DFT results

(110)-oriented Fe8 Mn1 surface (space group I4/mmm, no. 139) / r2SCAN / work function: 4.64 eV
(01-15)-oriented As2 Cd1 Sn2 surface (space group R-3m, no. 166) / r2SCAN+rVV10 / work function: 4.34 eV
(10-17)-oriented Ge4 Pd3 surface (space group R-3m, no. 166) / r2SCAN+rVV10 / work function: 4.74 eV
(02-21)-oriented Fe3 Ge2 surface (space group R-3m, no. 166) / r2SCAN / work function: 4.62 eV